First-principles data

compound	space group	functional	result	experiment
Ga4As2O9	Pbam, #55	r²SCAN	density 5.15 g/cm³; energy above competing phases 11 meV/atom; cohesive energy 4.65 eV/atom	-
Cs3PbCl7	P4/mbm, #127	r2SCAN+rVV10	density 3.80 g/cm³; energy above competing phases 45 meV/atom; cohesive energy 3.09 eV/atom	-
MgB4	Pnma	r2SCAN+rVV10	density 2.54 g/cm³; energy above competing phases -1 meV/atom; cohesive energy 5.56 eV/atom	density = 2.495 g/cm³ (pycnometry)
L11 PtAg	-	r²SCAN	density 15.70 g/cm³; energy above competing phases -26 meV/atom; cohesive energy 4.34 eV/atom; states at Fermi level 0.39 per eV per atom	-
LiCa3MnMo3O16	P-4	r2SCAN+rVV10	density 4.03 g/cm³; cohesive energy 5.58 eV/atom	-
Hg10TcSiSe4S8	P1, #1	r2SCAN+rVV10	density 7.31 g/cm³; energy above competing phases 226 meV/atom; cohesive energy 2.39 eV/atom	-
KAlSi	P4/nmm	r2SCAN+rVV10	density 2.13 g/cm³; cohesive energy 3.32 eV/atom; states at Fermi level 0.145 per eV per atom	-
Ni2HfRe3O12	Cmmm	r²SCAN	density 8.77 g/cm³; energy above competing phases 81 meV/atom; cohesive energy 5.90 eV/atom; states at Fermi level 0.30 per eV per atom	-
WSi2	C2/m	PBEsol	density 9.95 g/cm³; energy above competing phases 35 meV/atom; states at Fermi level 0.07 per eV per atom	WSi2 (C11b, I4/mmm): density = 9870 kg/m³
CuMoO4	P42/m	r2SCAN+U	density 2.73 g/cm³; energy above competing phases 73 meV/atom	-
KSc4B6O2	P-3m1, #164	r²SCAN	density 3.61 g/cm³; energy above competing phases 65 meV/atom; cohesive energy 6.09 eV/atom; states at Fermi level 0.16 per eV per atom	-
Sc3B4Cl	P-6m2, #187	r²SCAN	density 3.72 g/cm³; energy above competing phases 37 meV/atom; cohesive energy 5.86 eV/atom; states at Fermi level 0.24 per eV per atom	-
MgNiCuSn	F-43m, #216	HSE06	density 7.30 g/cm³; energy above competing phases 35 meV/atom	-
LaTaC2	Pnma, #62	r²SCAN	density 9.11 g/cm³; energy above competing phases 48 meV/atom; cohesive energy 7.22 eV/atom; states at Fermi level 0.16 per eV per atom	-
Ba12Sr4Ca7Mo8O45(BO3)	Cm, #8	HSE06	density 5.48 g/cm³; energy above competing phases 35 meV/atom	-
Ti3ZnC2O2	P-3m1, #164	r²SCAN	density 4.90 g/cm³; energy above competing phases 133 meV/atom; cohesive energy 6.18 eV/atom; states at Fermi level 0.18 per eV per atom	-
ZrTi2N3	Immm, #71	r²SCAN	density 6.08 g/cm³; energy above competing phases 62 meV/atom; cohesive energy 6.78 eV/atom; states at Fermi level 0.40 per eV per atom	-
CsHf2As3	P-3m1, #164	r2SCAN+rVV10	density 7.85 g/cm³; energy above competing phases -12 meV/atom; cohesive energy 4.89 eV/atom; states at Fermi level 0.20 per eV per atom	-
Ta28HgTe4Se4	Cmcm, #63	r2SCAN+rVV10	density 13.76 g/cm³; energy above competing phases 3 meV/atom; cohesive energy 7.16 eV/atom; states at Fermi level 0.63 per eV per atom	-
Cu2CdTiO4	I-42m	r²SCAN	density 6.23 g/cm³; cohesive energy 4.65 eV/atom; states at Fermi level 0.134 per eV per atom	-
CsRbNa2ZrO4	Ima2	r2SCAN+rVV10	density 4.02 g/cm³; energy above competing phases 59 meV/atom; cohesive energy 4.61 eV/atom	-
ZrTi3O8	P2/c	r²SCAN	density 4.79 g/cm³; energy above competing phases 3 meV/atom; cohesive energy 6.97 eV/atom	-
ZnBeS2	Pna21	r2SCAN+rVV10	density 3.45 g/cm³; energy above competing phases 12 meV/atom; cohesive energy 4.02 eV/atom	-
Mg3Cu2	C2/m, #12	LDA	density 4.10 g/cm³; energy above competing phases 68 meV/atom; states at Fermi level 0.32 per eV per atom	-
Th3MnSi5	P-62c, #190	r²SCAN	density 7.97 g/cm³; energy above competing phases 46 meV/atom; cohesive energy 5.56 eV/atom; states at Fermi level 0.64 per eV per atom	-
Ba5HgTa24O66	P321, #150	r²SCAN	density 8.13 g/cm³; energy above competing phases 10 meV/atom; cohesive energy 7.17 eV/atom	-
Bi2(SO4)2(S2O3)	Cc, #9	r²SCAN	density 4.84 g/cm³; energy above competing phases 35 meV/atom; cohesive energy 4.12 eV/atom	-
NbSeF9	R3, #146	r2SCAN+rVV10	density 3.52 g/cm³; energy above competing phases -13 meV/atom; cohesive energy 4.27 eV/atom	density = 3.15 g/cm³ (single crystal, X-ray density, X-ray diffraction)
TiO(TeO3)	Pnma, #62	r2SCAN+D4	density 4.74 g/cm³; energy above competing phases 45 meV/atom	-
GeS	R3m, #160	optB86b-vdW	density 4.27 g/cm³; energy above competing phases 35 meV/atom	GeS (amorphous): density = 3.31 g/cm³
Cs2Te2	Cmmm, #65	r2SCAN+rVV10	density 4.89 g/cm³; energy above competing phases 26 meV/atom; cohesive energy 2.72 eV/atom	-
RhV4S8	P-1, #2	r²SCAN	density 4.22 g/cm³; energy above competing phases 18 meV/atom; cohesive energy 4.74 eV/atom	-